{"formula": "monoclinic GeHfO₈Si₂", "sg": "Pm", "xc": "r²SCAN", "⟨dNN⟩ (Hf site, 6-fold coordination) [Å]": 2.034}